tin monosulfide (SnS) (space group Pnma), (010) slab, thickness t = 4.0 Å | DFT-PBEsol | mean nearest-neighbour (NN) spacing 2.559 angstrom | extent of the slab's atomic coordinates along the surface normal 1.960 angstrom | separation of the closest pair of atoms 2.559 angstrom
ZrSnS4, (110) film, about 8 Å thick ({100} on the underlying cubic axes), with Te for the outermost S | DFT-PBEsol | mean nearest-neighbour (NN) spacing 2.479 angstrom | vertical height h between the lowest and highest atoms 6.494 angstrom | shortest interatomic distance between a substituted site and the remainder of the film 2.699 angstrom